Task: estimate the rev-vdW-DF2//r²SCAN+rVV10 result for the removal of one surface atom as Co(g) on initially adsorbate-free CoSi2(111) with an outermost Si-Co-Si trilayer, bearing 0.9 adsorbed Cl atoms per nm² (1.10 nm² cell) (remark: not checked against measurements; an upper bound).
Answer: removal energy at the easiest site found, with any ligands taken from the surface 6.36 eV

Task: estimate the RPBE//r²SCAN+rVV10 result for the removal of one surface atom as SrF2(g) on initially bare tetragonal SrTiO3(001), TiO2-ended, after replacing 0.8 O per nm² by 2 F each (1.21 nm² cell) (remark: not checked against measurements; an upper bound).
Answer: removal energy at the easiest site found, with any ligands taken from the surface 3.35 eV

Q: What does rev-vdW-DF2//r²SCAN+rVV10 give for the removal of one surface atom as InI(g) on initially bare InP(110), after adsorbing 2.7 I per nm² (1.47 nm² cell) (remark: not checked against measurements; a rebuilt layer, which a real surface needn't reach; an upper bound)?
A: The removal energy at the easiest site found, with any ligands taken from the surface is 2.15 eV.

Q: What does r²SCAN+rVV10 give for the removal of one surface atom as ZrBr(g) on initially bare ZrN(100), after adsorbing 4.8 Br per nm² (0.84 nm² cell) (remark: not checked against measurements; an upper bound)?
A: The removal energy at the easiest site found, with any ligands taken from the surface is 8.33 eV.

Q: What does rev-vdW-DF2//r²SCAN+rVV10 give for the removal of one surface atom as GeF4(g) on initially bare (110)-oriented rutile GeO2 after a surface uptake of 5.6 × 10¹⁴ HF/cm² (1.07 nm² cell) (remark: not checked against measurements; an upper bound; sensitive to the slab's thickness)?
A: The removal energy at the easiest site found, with any ligands taken from the surface is 4.32 eV.

Task: estimate the RPBE//r²SCAN+rVV10 result for the removal of one surface atom as GeCl(g) on Ge(111), with one Cl on each top Ge atom, after adsorbing 7.2 O per nm² (1.25 nm² cell) (remark: not checked against measurements; a rebuilt layer, which a real surface needn't reach; an upper bound).
Answer: removal energy at the easiest site found, with any ligands taken from the surface 3.16 eV

Task: estimate the r²SCAN+rVV10 result for the removal of one surface atom as SiCl3(g) on initially bare Si(111), with adatoms and rest atoms (2×2), after adsorbing 10.4 Cl per nm² (1.53 nm² cell) (remark: not checked against measurements; a rebuilt layer, which a real surface needn't reach; an upper bound).
Answer: removal energy at the easiest site found, with any ligands taken from the surface 2.52 eV

Q: What does r²SCAN+rVV10 give for the removal of one surface atom as GaF3(g) on initially bare amorphous InGaZnO4 surface at an adsorbed HF coverage of 3.4 nm⁻² (1.16 nm² cell) (remark: not checked against measurements; a rebuilt layer, which a real surface needn't reach; an upper bound; one patch of a glass that a learned potential made)?
A: The removal energy at the easiest site found, with any ligands taken from the surface is 6.82 eV.

Q: What does r²SCAN+rVV10 give for the removal of one surface atom as H2O(g) on rearranged form of bare monoclinic ZrO2(001), after adsorbing 5.6 HF per nm² (1.07 nm² cell) (remark: not checked against measurements; a rebuilt layer, which a real surface needn't reach; an upper bound)?
A: The removal energy at the easiest site found, with any ligands taken from the surface is 1.30 eV.

Task: estimate the r²SCAN+rVV10 result for the removal of one surface atom as W(g) on I/W(110) with 4.7 I atoms nm⁻² adsorbed on the originally clean surface (0.85 nm² cell) (remark: not checked against measurements; an upper bound).
Answer: removal energy at the easiest site found, with any ligands taken from the surface 9.86 eV

Q: What does HSE06//r²SCAN+rVV10 give for the removal of one surface atom as YBr3(g) on hydroxylated bixbyite Y2O3 (111) slab, 3.1 bridging OH per nm², 2.1 OH per nm² replaced by Br (1.94 nm² cell) (remark: not checked against measurements; an upper bound)?
A: The removal energy at the easiest site found, with any ligands taken from the surface is 10.80 eV.

Task: estimate the rev-vdW-DF2//r²SCAN+rVV10 result for the removal of one surface atom as Ru(g) on F/Ru(10-10) with 8.7 F atoms nm⁻² adsorbed on the originally clean surface (0.92 nm² cell) (remark: not checked against measurements; an upper bound; its electronic state is in doubt; r2SCAN+rVV10's magnetism here may be an artefact).
Answer: removal energy at the easiest site found, with any ligands taken from the surface 7.56 eV